MACE-MPA-0 (machine-learned potential) gives YPt₂Ag₃ (Imm2) an isotropic shear modulus μ (Hill approximation) of 40.90 GPa, a VRH-averaged elastic modulus E of 109.9 GPa, a Hill-averaged Poisson ratio of 0.343, a polycrystalline P-wave velocity of 3.822 km s⁻¹, a S-wave velocity of the polycrystalline material of 1.867 km s⁻¹ and a θ_D from elastic constants of 234.3 K.
GGA-PBEsol predicts that ordered Ba₀.₅Ca₂.₅SrTa₂O₉ (P6̄) has a θ_D from elastic constants of 383.2 K.
AM05 predicts that LaCuZnGe₂ (I4̄m2) has an atomic volume of 18.3 Å^3/atom.
MS-PBEl gives ordered In₀.₅Al₀.₅P (I4̄2d) (+1.5% (001) biaxial strain) an energy relative to the unstrained structure of 3.420 meV/atom and an average in-plane stress (σ_xx + σ_yy)/2 (tensile > 0) of 1.585 GPa.